Computed values

compound & system & method & remark & result \\
\hline
c-Si & C-Na pair (C$_{\mathrm{Si}}$–Na$_{\mathrm{i}}$), total magnetic moment 1 μB for q = 0 and 0 μB for q = -1 & HISS & one charge is never the lowest (negative U); the pair isn't bound at some charges & mass-weighted displacement ΔQ between the charge states (0/-1) 3.41 amu^½ Å; largest displacement of an atom between the charge states (0/-1) 0.52 Å \\
4H-CSi & N-vacancy pair (N$_{\mathrm{C}}$–Va$_{\mathrm{C}}$), first defect on the hexagonal (h) and second on the cubic (k) C site, net magnetic moment 1 μB when the charge is +2 and 0 μB when it is +1 & DD-r2SCAN & the pair isn't bound at some charges & mass-weighted displacement ΔQ between the charge states (+2/+1) 3.12 amu^½ Å; largest displacement of an atom between the charge states (+2/+1) 0.29 Å \\